Calculated properties

According to PET-MAD-S 1.6 (machine-learned potential), orthorhombic W₂CrMoO₁₂ (No. 25) (remark: doubtful: the cell and its end members may not have kept one structure) has an energy of mixing from WMoO6 and WCrO6 in the Pmma structure of 17.20 meV/atom.